Sr3GeO5 [P4/ncc], at 600 K by r2SCAN meta-GGA => lattice thermal conductivity 1.4 W/(m K), isotopically pure lattice thermal conductivity 1.4 W/(m K), lattice thermal conductivity in 100 nm grains 1.4 W/(m K), lattice thermal diffusivity 0.57 mm²/s, isochoric heat capacity 2.53 MJ/(m³ K), heat capacity weighted anharmonic linewidth percent of frequency 7.9
Na4SnS4 [P-421c] by HSE06 hybrid DFT => electronic permittivity 3.74, refractive index 1.93, birefringence 0.028, reflectance below the gap 0.101, electronic polarisability 24.3 Å³ per formula unit
Ti2O2F3 [Cc] by r2SCAN+U (remark: without LO-TO splitting) => highest zone-center phonon frequency 766 cm-1
NiRhAs [P4/nmm] by r2SCAN meta-GGA => phonon-limited resistivity at 300 K 14.0 μΩ cm
orthorhombic LaP₃O₉ [C222₁] by r2SCAN meta-GGA => electronic permittivity 2.65, ionic permittivity 4.60, refractive index 1.63, birefringence 0.054, reflectance below the gap 0.057, electronic polarisability 15.5 Å³ per formula unit; vs observed: LaP3O9 (amorphous): refractive index 1.6 (at 546.1 nm)
Lu(OH)2Cl [Pnma], at 300 K by r2SCAN+rVV10 => median speed (heat carriers along the best direction) 2.0 km/s, median lifetime (heat carriers along the best direction) 7.2 ps
tetragonal Tl₂HgGeTe₄ [I4̄2m] by HSE06 + spin-orbit coupling => undoped carriers of each sign (300 K) 1.6e+16 per cm³, undoped carriers of each sign (600 K) 1.1e+18 per cm³, undoped carriers of each sign (900 K) 6.7e+18 per cm³
monoclinic SrCrF₅ [C2/c] by r2SCAN+U and HSE06 => highest polar longitudinal frequency 692 cm-1